Calculated properties

* CsPd5Pb3 [P4/mmm], (001) surface, another cut: DFT-r2SCAN surface energy 0.5 J/m2
* LiLa2VO6 [R-3], (0001) surface, another cut: DFT-r2SCAN (remark: may be polar) surface energy 1.0 J/m2